Calculated properties

## Ca2 O1 S1 (space group No. 166)
DFT-r2SCAN results
V/N: 18.2 Å³ per atom

## Mg2Zn3CdS2Se4 (space group P1)
EV93 results
theoretical band gap: 2.50 eV